Computed values

baddeleyite-type TaNO, substitutional phosphorus impurity at the nitrogen site (P_N), 12.5% P by DD-RSH-CAM -> calculated widest band gap in the vicinity of the Fermi level 2.388 eV, calculated HOMO-LUMO gap 2.388 eV [expt.: undoped TaNO (P21/c): band gap 2.5 eV (approximate value)]
Pb2Cd2S3Te(010) surface (Cm), 10.2 Å film by DFT (PBEsol) (remark: doubtful: the cells may differ in a second way, such as a distortion that only some of them made, so their differences needn't come from the stated change) -> surface energy σ 0.38 J/m^2
BaIn2Po4 (I422) by PET-MAD-S 1.6 (machine-learned potential) -> formation enthalpy -0.76 eV atom⁻¹
YPt6Ga intermetallic (P4/mmm), neutral vacant platinum site (Va_Pt) (next to 2 Ga, 8 Pt and 2 Y), 32-atom cell by DFT (PBEsol) -> DOS near EF (about ±0.4 eV) 0.568 states/eV per atom
palladium silver antimonide (Pd3Ag2Sb) (P2/m) by r2SCAN meta-GGA -> calculated electronic band gap 0.00 eV
Ni10As2Te3Se (Amm2) by SevenNet-l3i5 (machine-learned potential) (remark: doubtful: it includes the strain energy of another functional's geometry) -> formation enthalpy -0.24 eV atom⁻¹
titanium platinum oxide (TiPtO4) (I41md), substitutional nitrogen impurity at the oxygen site (N_O) (next to 2 Pt and 1 Ti), 1 in 24 by r2SCAN meta-GGA -> ΔE_sub 3.03 eV
CaRu4Sn6 intermetallic (I-42m), (001) facet, 4.9 Å film by HSE06 hybrid DFT (remark: doubtful) -> DOS near EF (about ±0.2 eV) 0.517 states/eV per atom